According to one-shot HSE06 on r2SCAN+rVV10 orbitals and geometries, an isolated slab with 8 metal-atom layers built from bulk P42/nmc ZrO₂ in the (112) orientation (clean (1×2) slab, indexed to a 3.6 Å × 3.6 Å × 5.2 Å cell) (remark: this method missed its lab check; it may have no barrier to the lower form; only metastable; the k-mesh can miss a band edge) has an ionization energy (IE) from the bulk VBM to the higher of the two faces' vacuum levels of 7.75 eV and an IP (bulk VBM, lower-vacuum-level side) of 7.43 eV. At the r2SCAN+rVV10 level, La-doped polar orthorhombic (Pca2_1) ZrO₂ with La on 6.25% of cation sites, compensating vacancies on 1.56% and uncompensated vacancies on 1.56% of the O sites (zero external stress, single Zr₃₀La₂O₆₂ SQS cell, concerted ferroelectric switching by O migration across the cation layers via Pbcm) (remark: an electronic state is unsure; a structure wasn't relaxed in its final electronic state) shows a calculated band gap (at the transition state) of 1.18 eV. According to harmonic transition-state theory on RPBE//rev-vdW-DF2, the reaction SiH2* → SiH* + H* on Ru(10-11) has a 200 °C forward rate constant, log10(k/s⁻¹) of 13.0, a 300 °C forward rate constant, log10(k/s⁻¹) of 13.0, a 400 °C forward rate constant, log10(k/s⁻¹) of 13.1 and a log10 of the reverse rate coefficient in s⁻¹ per surface site at 300 °C, for unit coverages of the reacting species of 6.0. At the LAK on r2SCAN geometries level, a Ga atom (bonded to 5 O; 2.07 Å from the defect) at an O vacancy holding two H (charge 0; as two H on metals; the missing O was bonded to 3 Ga; nearest metals Ga at 1.6 Å, Ga at 2.1 Å, Ga at 2.8 Å, Ga at 2.9 Å and Zn at 3.3 Å) in amorphous phase of InGaZnO₄ (3 K/ps quench) (remark: such values missed their lab check; a learned potential made the glass; includes a lasting rearrangement of the glass) shows a C_Q (e²qQ/h) of ⁷¹Ga of 21.8 MHz. At the r2SCAN+rVV10 level, the reaction [C4H9S]* + MoO2Cl2 → Cl* + [C4H9S]MoO2Cl at a full inhibitor layer of butanethiol (bound by BuSH → C4H9S* + H*; 0.7 per nm²) on dried amorphous SiO2, with strained, exposed Si and 1.4 free OH per nm² (1.45 nm² cell) (remark: one patch of a glass that a learned potential made; the slab has a lower form) shows a reacting Mo···S separation at the transition state of 2.37 angstrom, a reacting Cl···Si separation at the transition state of 2.22 angstrom, a reacting Mo···Cl separation at the transition state of 2.81 angstrom and a reacting S···Si separation at the transition state of 2.70 angstrom. According to PBEsol on r2SCAN+rVV10 geometries, Sn substituting for Ti at the 180° domain wall on (100) in tetragonal BaTiO₃ (biaxially clamped to SrTiO₃ along a and b, defect charge state 0, located at (0.5, 0.5, 0.5) of the paraelectric parent cell, periodic wall area 65 Å² per defect, wall moved without bending) (remark: not checked against measurements; the defect partly reverses its neighbours) has an easier-direction activation barrier for a domain-wall step across the defect of 0.162 eV, an energy barrier for the DW to step through the point defect, hard direction of motion of 0.162 eV, an E_a for domain-wall motion past the defect (overall, easy direction) of 0.342 eV and a highest overall energy barrier for domain-wall motion past the defect in the harder direction of 0.343 eV. According to LAK ΔSCF on r2SCAN geometries, an O atom (neighbours Ga at 1.84 Å (which has 4 O), Ga at 1.87 Å (4 O), Ga at 2.01 Å (5 O)) in amorphous-phase Ga₂O₃ (quenched structure 4, no defects) (remark: not checked against measurements; a learned potential made the glass) has an E_B(O 1s) − ⟨E_B(O 1s, defect-free film)⟩ of 0.15 eV. According to hybrid DFT (HSE06), O-vacancy-assisted migration of O-site N in alpha-aluminium oxide [R3̄c, rhombohedral] (path: the lowest for long-range travel, charge -1) (remark: a rival form or path lies close; a loosely converged saddle; not checked against measurements) has a lowest principal component of the activation elastic dipole tensor, transition state minus the orientation average of the ground state (positive if the crystal expands) of 3.1 eV, an intermediate principal component of the activation elastic dipole, saddle point minus orientation-averaged ground state (positive if it expands the crystal) of 10.5 eV and a maximum eigenvalue of the elastic dipole difference P_saddle − ⟨P_gs⟩, with ⟨ ⟩ the average over orientations (positive = expansive) of 13.6 eV.